the reaction CCHCCO* → CCHC* + CO* on Ru(10-15) / optB88-vdW//rev-vdW-DF2 (remark: not checked against measurements) / reaction energy at infinite separation of the adsorbed species: -0.70 eV
SiI2N(CH3)2(ads) → SiIN(CH3)2(ads) + I(ads) on TiSi(210) (Si termination, b < c < a setting) / RPBE//rev-vdW-DF2 (remark: not checked against measurements) / reaction energy at infinite separation of the adsorbed species: -0.04 eV
Al(CH3CH(CH2)CH3)3Br* decomposition to Al(CH3CH(CH2)CH3)3* + Br* on the Al termination of Al3Ta(110) / r²SCAN+rVV10//rev-vdW-DF2 (remark: this method puts whole depositions too far uphill) / reaction energy at infinite separation of the adsorbed species: -0.07 eV
reaction SiCl2SiCl3* → SiCl3* + SiCl2* on Si-terminated tetragonal MoSi2(112) precovered with 3.2 CH per nm², cell cross-section 1.24 nm^2 / rev-vdW-DF2 (remark: not checked against measurements; the surface itself rearranges) / reaction energy at infinite separation of the adsorbed species: -0.78 eV
otherwise H-covered Ge(110), reaction Cl* + H* → HCl(g) (recombinative desorption) at two bonded surface atoms (Ge-Cl and Ge-H), 1.36 nm² cell / RPBE//r²SCAN+rVV10 (remark: not checked against measurements) / reaction energy with products at infinite separation: 1.34 eV / surface reaction energy excluding product desorption: 1.45 eV / desorption energy E_des (gaseous product): -0.11 eV
dissociation of adsorbed CHNH into adsorbed CH and NH on the Si-terminated Mo5Si3(110) surface / RPBE//rev-vdW-DF2 (remark: not checked against measurements) / reaction energy at infinite separation of the adsorbed species: -0.79 eV
amorphous Al2O3 with 7.2 OH per nm², reaction O-H* + MoO2Br2 → O-MoO2Br* + HBr at a full inhibitor layer of aniline (bound by aniline + OH* → C6H6N* + H2O; 4.5 per nm²), less one molecule per cell,, 1.11 nm² cell / rev-vdW-DF2//r²SCAN+rVV10 (remark: not checked against measurements; one patch of a glass that a learned potential made; the slab has a lower form) / energy of the separated products relative to the separated reactants: 0.72 eV
the reaction Al(C2H5)Cl* → AlCl* + C2H5* on Al/Rh-terminated RhAl(110) / RPBE//rev-vdW-DF2 (remark: this method puts whole depositions too far uphill) / reaction energy at infinite separation of the adsorbed species: 0.12 eV